DFT-LDA gives Cd2MgSSe2 (No. 44) (-3.6% (001) biaxial strain) an energy relative to the unstrained cell of 10.66 meV/atom and a mean in-plane stress, positive in tension of -1.907 GPa.

r²SCAN+rVV10 gives trigonal selenium (+1% strain applied along the [0001] axis) (remark: doubtful: it relaxed to a cell whose proportions differ from the given one's by over 8%) an energy relative to the unstrained cell of 0.552 meV/atom and a uniaxial stress, positive in tension of 0.630 GPa.

PET-OMAD-S (machine-learned potential) gives a two-dimensional crystal of ordered Sn0.5Ge0.5Se (in-plane strain: +1%, biaxial) an energy relative to the unstrained cell of 1.562 meV/atom and a mean in-plane stress, positive in tension of 0.562 N/m.

PET-OMat-S (machine-learned potential) predicts that ordered Na2MgSe0.5S1.5 (No. 42) (+4.5% strain along [010], no Poisson relaxation) has an energy relative to the unstrained cell of 7.713 meV/atom and a uniaxial stress, positive in tension of 2.033 GPa.

vdW-DF2 predicts that Zn2MgO3 (No. 44) (+1.2% strain applied along the [001] axis) has an energy relative to the unstrained cell of 0.360 meV/atom and a uniaxial stress, positive in tension of 0.772 GPa.

PET-OMAD-S (machine-learned potential) gives delta′-niobium nitride (+2% strain applied along the [0001] axis) an energy relative to the unstrained cell of 5.606 meV/atom and a uniaxial stress, positive in tension of 9.014 GPa.

MACE-MPA-0 (machine-learned potential) predicts that Cd7S5Se2 (No. 160) ((0001) plane strained biaxially by -4.5%, remaining dimensions unchanged) has an energy relative to the unstrained cell of 41.30 meV/atom and a mean in-plane stress, positive in tension of -5.892 GPa.

DFT (PBE) gives half-Heusler MgLiAs (+0.75% strain applied along the [001] axis) an energy relative to the unstrained cell of 0.256 meV/atom and a uniaxial stress, positive in tension of 0.628 GPa.

WC predicts that ordered In0.75Ga0.25P0.75Sb0.25 (No. 25) (shear strain of +2.25% between the [001] and [100] directions) has an energy relative to the unstrained cell of 1.596 meV/atom and a shear stress of 0.869 GPa.

DFT-LDA predicts that ordered Ge0.5SiSn0.5C (No. 44) (+1.5% (010) biaxial strain) (remark: doubtful) has an energy relative to the unstrained cell of 5.457 meV/atom.

DFT (PBEsol) gives NaMgP (P63mc) (+2.25% biaxial strain in the (0001) plane, other dimensions held) an energy relative to the unstrained cell of 9.415 meV/atom and a mean in-plane stress, positive in tension of 2.534 GPa.

r2SCAN meta-GGA predicts that beta-germanium nitride (+1.6% strain along [0001], no Poisson relaxation) has an energy relative to the unstrained cell of 4.166 meV/atom and a uniaxial stress, positive in tension of 6.647 GPa.

rigid-ion Morse (force field) gives theta-Al2O3 (C2/m) (+1.5% uniaxial strain along [010]) an energy relative to the unstrained cell of 1.871 meV/atom and a uniaxial stress, positive in tension of 4.398 GPa.

PET-OMat-S (machine-learned potential) predicts that AgTi3 (No. 221) (+2% (001) biaxial strain) has an energy relative to the unstrained cell of 3.760 meV/atom and a mean in-plane stress, positive in tension of 1.747 GPa.

DFT (PBE) gives BC2N (No. 17) ((010) plane strained biaxially by -2.4%, remaining dimensions unchanged) an energy relative to the unstrained cell of 22.15 meV/atom and a mean in-plane stress, positive in tension of -26.27 GPa.

SevenNet-0 (machine-learned potential) gives ordered Hf0.25Zr0.75O2 (No. 115) (+1.5% (001) biaxial strain) an energy relative to the unstrained cell of 8.300 meV/atom and a mean in-plane stress, positive in tension of 7.541 GPa.